| Compound | Symmetry | Theory | Remark | Bulk modulus [GPa] |
|---|---|---|---|---|
| tetragonal Li<sub>2</sub>CdTiO<sub>4</sub> | I-4 | PBEsol | - | 75 |
| orthorhombic Ta<sub>3</sub>Ge<sub>2</sub>Si<sub>4</sub> | C222 | PBEsol | - | 186 |
| monoclinic MgPbSn<sub>2</sub>Te<sub>4</sub> | P2/m | PET-MAD-S 1.6 (machine-learned potential) | - | 41 |
| Mg2Hg2SSe3 | P3m1 | PBEsol | - | 51 |
| cubic V<sub>3</sub>Te | Pm-3m | PBEsol | - | 184 |
| orthorhombic Cd<sub>2</sub>TlPN<sub>4</sub> | Pmn2<sub>1</sub> | PET-OMat-S (machine-learned potential) | - | 116 |
| cubic SrTiIrGa | F-43m | MACE-MPA-0 (machine-learned potential) | - | 117 |
| orthorhombic NbRu<sub>5</sub> | Cmmm | HSE06 | - | 311 |
| orthorhombic GaTaO<sub>4</sub> | Cmmm | r²SCAN | - | 221 |
| rhombohedral Cd<sub>4</sub>MnSeTe<sub>4</sub> | R3m | PET-OMat-S (machine-learned potential) | not the ground state | 37 |
| Al4SbBi3 | P-43m | AM05 | - | 44 |
| tetragonal HfRh<sub>4</sub>Zn<sub>2</sub>Ga | P4/mmm | HSE06 | - | 200 |
| cubic ZnIr<sub>2</sub>Se<sub>4</sub> | Fd-3m | PET-OMAD-S (machine-learned potential) | - | 94 |
| MgLaAgSi2 | I-4m2 | PBEsol | - | 85 |
| Sr2Au3Si | R-3m | HISS | - | 71 |
| hexagonal Zr<sub>4</sub>ZnSiC<sub>2</sub> | P-6m2 | PBEsol | - | 136 |